First-principles data

GaInS3 in Cc by GGA-PBEsol (remark: doubtful) => hole mass (harmonic mean over directions) 0.642 m_e
NiGe, (001) film, about 9 Å thick, with Al for the outermost Ge by rev-vdW-DF2 => work function 4.2 eV
Fe2SiP in Pmc21, (010) surface, 11.8 Å film by GGA-PBE (remark: doubtful: it includes the strain energy of another functional's geometry) => surface energy 3.4 J/m²
Nb3Ta3C4P2 in R32 by PET-OMat-S (machine-learned potential) => volume 15 Å³ per atom
BaPbF2ClI in Pm by PBE+D3(BJ) => electron effective mass 0.77 electron masses
HfO2 (hafnium oxide) in P42/nmc, (100) facet, slab thickness = 14.4 Å by HSE06@PBE => ionization energy 7.1 eV
anatase iridium oxide(001) surface, slab thickness = 12.1 Å by GGA-PBEsol => mean distance to the nearest neighbour 1.969 Å, distance between the film's outermost nuclei 10.09 Å, shortest distance between two atoms 1.956 Å
ordered Hf0.5Ti0.5Si2 in P21/m, neutral Hf antisite on the Ti site (HfTi), 24-site supercell by GGA-PBEsol => mean outward shift of the defect site's first shell of neighbours 0.042 Å, largest shift of a host atom 0.063 Å